ordered W0.5Mo0.5Te2 (Cm), +1.6% strain along the [010] axis, no transverse cell relaxation
functional: rev-vdW-DF2
calculated bandgap: 0.79 eV

Ag2Au3Sn (C2/m), (001) biaxial strain, ε = -1%
functional: PET-MAD-S 1.6 (machine-learned potential)
atomic volume: 18.5 Å³/atom

Fe4SbAs (P4mm)
functional: PBE
D(E) averaged from about 0.2 eV below to about 0.2 eV above EF: 0.925 states/eV per atom
spin polarisation in the vicinity of the Fermi level: -42.49 %
largest single-site spin moment (m_max): 2.457 μ_B

Ba4InNbO8 (C2/m), under an applied pressure of 6 GPa
functional: HSE06@PBE
calculated direct band gap: 4.710 eV

Al3As6Ga2In (Cm), (001) biaxial strain, ε = -0.5%
functional: PBEsol
E(ε) − E(0): 0.594 meV atom⁻¹
mean in-plane stress (negative in compression): -0.761 GPa

ordered Si0.5Ge2.5P4 (Pm)
functional: PET-OMat-S (machine-learned potential)
lowest q = 0 optical phonon frequency ν_opt (minus sign if imaginary): -146.9 1/cm

ordered MoS1.5Se0.5, sheet
functional: HSEsol
calculated direct band gap: 2.079 eV

GeSiTaTi (Pmmm), (010) plane strained biaxially by -3%, remaining dimensions unchanged
functional: revTPSS
calculated bandgap: 0.00 eV

MoVS3Te, sheet, +2.4% biaxial strain in its plane
functional: r2SCAN
remark: doubtful
E_vac − EF: 6.00 eV

Au2InGaO4 (C2/m), -3% uniaxial strain along [001], other dimensions held
functional: LAK
calculated bandgap: 0.40 eV

Cu2Mn2AsSb (P21/m)
functional: SevenNet-0 (machine-learned potential)
atomic volume: 15.9 Å³/atom

AgAuNb2Sc2 (P1), P1-ordered
functional: PBE
theoretical density: 8.224 g/cc
average nearest-neighbor distance ⟨dNN⟩: 2.851 Å
cell length a: 6.228 Å
lattice constant b: 6.435 Å
unit-cell edge length c: 6.947 Å

Nb2CN (C2/m), +4.5% uniaxial strain along [100]
functional: PET-MAD-S 1.6 (machine-learned potential)
E(ε) − E(0): 24.18 meV atom⁻¹
uniaxial stress (tension positive): 14.68 GPa

CrO8V2Zn2 (Cmce)
functional: PBE+U
cell length a: 6.004 Å
lattice constant b: 11.83 Å
unit-cell edge length c: 8.456 Å

CsTlCl3 (cesium thallium trichloride) (Fm-3m)
functional: rSCAN
me*: 0.31 m0

CdF2I2K2 (P4/mmm)
functional: r²SCAN+D3(BJ)
atomic volume: 30.0 Å³/atom